bare In0.5Ga0.5As(110) slab, recoil ejection of In from the surface, one run with a 9.646 eV kick on the In atom 0.71 Å under the highest atom, 3-fold In-As bonded to the surface, 50° from the outward normal at a random open azimuth, 1.46 nm² surface cell at 0 K
functional: r²SCAN molecular dynamics
remark: may be off, as the trajectory didn't conserve energy well
kinetic energy of the In along the normal (at 164.8 fs): 2.06 eV
kinetic energy of the In along the normal (at 193.19 fs): 1.56 eV
kinetic energy of the In along the normal (at 228.95 fs): 1.02 eV
kinetic energy of the In along the normal (at 269.92 fs): 0.75 eV